With LDA, we obtain for Cd substituting for Ga (site 3 of 6) in Ga6TeSe2S3 (P3m1) (1 in 18) a computed largest spacing between adjacent energy levels near the Fermi level of 0.276 eV and a computed gap between the highest occupied and lowest unoccupied levels of 0.000 eV.
With PBEsol, we obtain for the Ti5PtZn2 (100) surface (I4/mmm, No. 139) (film 3.8 angstroms in thickness) a mean density of states in a window of roughly ±0.2 eV centred on EF of 1.844 states/eV per atom.
Calculations on silver chromium thiophosphate (P2/c, No. 13) with rVV10 (remark: not the ground state) yield a magnetic moment of 0.30 Bohr magnetons per atom.
Calculations on MgBe3C4N8 (I222) with PBEsol yield a volume of 10.4 Å³/atom.
With PBEsol, we obtain for Si_{Ga} in CaRh2GaGe (I4mm, No. 107) (site fraction 1/5) a mean density of states in a window of roughly ±0.4 eV centred on EF of 0.391 states/eV per atom.
With PBEsol, we obtain for the Zr4C2TeSe (11-20) surface (P-6m2, No. 187) (film 8.7 angstroms in thickness) a surface formation energy of 2.00 J m⁻².
With DD-r2SCANH, we obtain for a neutral Ar interstitial in Ba3CaTe4 (P2/c) (32-atom cell) a computed largest spacing between adjacent energy levels near the Fermi level of 2.642 eV and a computed gap between the highest occupied and lowest unoccupied levels of 2.642 eV.
Calculations on neutral V_{Cu} in CuIn2Sn2 (C2/c, No. 15) (30-atom simulation cell, with respect to the elemental phases) with r²SCAN (remark: doubtful: it includes the strain energy of another functional's geometry) yield a defect formation energy of 0.36 eV.
With r2SCAN+D3(BJ), we obtain for Ag_{Zn} in ZnAl2GeN4 (I-42m, No. 121) (site fraction 1/5) a net spin magnetization integrated over the cell of 1 μB and a maximum atom-resolved spin moment of 0.240 μB.
Calculations on neutral V_{Ga} (8-fold site) in Sc5PdGa4 (P4/mmm, No. 123) (40-atom simulation cell, with respect to the elemental phases) with PBEsol yield a defect formation energy of 1.41 eV.
With LDA, we obtain for In3AlN3As (P3m1, No. 156) a mean density of states in a window of roughly ±0.4 eV centred on EF of 0.073 states/eV per atom.
With HSE12s, we obtain for the Sr2Mg6Zn3 (10-10) surface (P-62m, No. 189) (film 7.4 angstroms in thickness) a computed energy gap of 0.00 eV.